Computed values

When interstitial O next to interstitial O in α-Al2O3 (R-3c) (charge -1, spin 1/2, about C1 symmetry, nucleus: Al with 6 O at 1.84 to 2.04 Å, 1.85 Å from the atom with the most spin) is calculated with HSE06 (remark: this charge is never the stable one; the isotropic part lacks core polarization), the smallest-magnitude principal value of the ²⁷Al hyperfine tensor is -27.3 MHz, the aluminum-27 A-tensor principal value ranked second by magnitude is -27.8 MHz and the largest-magnitude principal component of A(²⁷Al) is -30.2 MHz.

When an interstitial C atom (C<sub>i</sub>) in aluminum nitride (charge +3, spin 1/2, about C3v symmetry, nucleus: Al with 4 N at 1.86 to 2.01 Å, 2.45 Å from the atom with the most spin, mean of 3 alike) is calculated with HSE06 (remark: this charge is never the stable one; a lower, rearranged state exists; the isotropic part lacks core polarization), the smallest-magnitude principal value of the ²⁷Al hyperfine tensor is 19.8 MHz, the aluminum-27 A-tensor principal value ranked second by magnitude is 21.4 MHz and the largest-magnitude principal component of A(²⁷Al) is 22.6 MHz.